Computed values

HSE03 run on B3As2Sb in I-4m2, under +6.75% shear between [001] and [110] finished: calculated energy band gap = 0.73 eV